Computed values

* Zn3SeTe2 (P3m1): PET-OMAD-S (machine-learned potential) GH 24.75 GPa, isotropic Young's modulus in the Voigt–Reuss–Hill (VRH) scheme 64.24 GPa, elastic tensor component C11 91.84 GPa, elastic tensor component C12 35.93 GPa, elastic tensor component C13 30.83 GPa, elastic tensor component C33 98.15 GPa
* PtCu5 (C2/m): MACE-MPA-0 (machine-learned potential) GH 51.01 GPa, isotropic Young's modulus in the Voigt–Reuss–Hill (VRH) scheme 137.4 GPa
* KAlTe2 (P3m1): SevenNet-0 (machine-learned potential) GH 4.10 GPa, isotropic Young's modulus in the Voigt–Reuss–Hill (VRH) scheme 11.44 GPa, elastic tensor component C11 27.00 GPa, elastic tensor component C12 13.92 GPa, elastic tensor component C13 10.29 GPa, elastic tensor component C33 43.24 GPa
* Ga7N2As5 (R3m): SevenNet-l3i5 (machine-learned potential) GH 23.57 GPa, isotropic Young's modulus in the Voigt–Reuss–Hill (VRH) scheme 63.21 GPa, elastic tensor component C11 95.17 GPa, elastic tensor component C12 58.37 GPa, elastic tensor component C13 38.07 GPa, elastic tensor component C33 138.5 GPa